Nb$_{2}$CoAl$_{3}$ (space group R$\bar{3}$m) | N12 (remark: without LO-TO splitting) | top zone-centre optical mode: 569 1/cm